Calculated properties

an isolated slab with 4 metal-atom layers built from bulk ferroelectric Pca21 HfO2 in the (010) orientation (polar axis along c, 2 O per surface replaced by 2 F each, per 26 Å² cell) was studied in r2SCAN+rVV10 (remark: not checked against measurements; it may have no barrier to the lower form; only metastable), where its absolute out-of-plane polar displacement of the cations with respect to the anions at mid-film equals 0.026 Å. Within RPBE//rev-vdW-DF2, the reaction TiCpCl3* + Si* → TiCpCl2* + SiCl* on Si/Ti-terminated C54-TiSi2(131) (axes a < b < c) (remark: the barrier may be too low, as DFT didn't follow the whole path) is found to have an ETS − EIS, with the reactants adsorbed separately as the initial state of 0.57 eV.